compound  space group  theory  remark  result
Ir4CuZnGa2  P4/mmm, #123  rMS-RPBEl  -  density of states within about 0.2 eV of the Fermi level 0.617 states/eV per atom
SrYZn2Ga2  P-3m1, #164  SevenNet-l3i5 (machine-learned potential)  without LO-TO splitting  top optical phonon 182 cm-1